Crystal & Space group & Functional & ρ_calc [g cm⁻³] & Energy relative to competing phases [meV per atom] & E_coh [eV per atom] & experiment \\
\hline
BaNb2O6 (barium metaniobate) & Pbcn, orthorhombic & r2SCAN & 5.25 & 33 & 6.64 & BaNb2O6 (orthorhombic): density = 5.44 g/cm³ (298 K) \\